DFT results

With r2SCAN meta-GGA, we obtain for orthorhombic ordered Rb0.5Cs0.5O3 (Cmmm) a density of states within about 0.2 eV of the Fermi energy of 1.540 states/eV per atom.
With r2SCAN meta-GGA, we obtain for bcc Sb (at a pressure of 4 GPa) a density of states within about 0.2 eV of the Fermi energy of 0.561 states/eV per atom and an average Fermi velocity of 15.51 10⁵ m/s.
Calculations on tetragonal UPTe (I4/mmm) with HSE06 hybrid DFT yield a density of states within about 0.2 eV of the Fermi energy of 0.212 states/eV per atom, a spin polarisation in the vicinity of the Fermi level of 5.02 % and a maximum local spin moment of 1.949 μ_B. Experiment gives it an ordered moment of 1.4 μB (UGeTe type, for U).
Calculations on orthorhombic Mg3In2Ge3 (Immm) (in the Mg3In2Sn3 lattice) with rSCAN (remark: doubtful: a control may not isolate what it is meant to, or may not be quite as described) yield a density of states within about 0.2 eV of the Fermi energy of 0.471 states/eV per atom.
With r2SCAN meta-GGA, we obtain for rhombohedral La4RhLi2In (R-3m) a density of states within about 0.2 eV of the Fermi energy of 0.842 states/eV per atom.
With optB86b-vdW, we obtain for tetragonal Hf2Rh (I4/mmm) (in the Ti2Rh lattice) a density of states within about 0.2 eV of the Fermi energy of 0.542 states/eV per atom and an average Fermi velocity of 4.398 10⁵ m/s.
With DFT-LDA, we obtain for CoAgCuAl (Pmmm) a density of states within about 0.2 eV of the Fermi energy of 0.514 states/eV per atom and an average Fermi velocity of 3.161 10⁵ m/s.
With HSE06 hybrid DFT, we obtain for A15 V3Ge (Pm-3n) (ε = +1.5% along [110], all other strain components zero) (remark: doubtful: the cells may differ in a second way, such as a distortion that only some of them made, so their differences needn't come from the stated change) a density of states within about 0.2 eV of the Fermi energy of 0.859 states/eV per atom, a strain-induced change in total energy of 1.531 meV atom⁻¹ and a uniaxial stress (tension positive) of 3.974 GPa.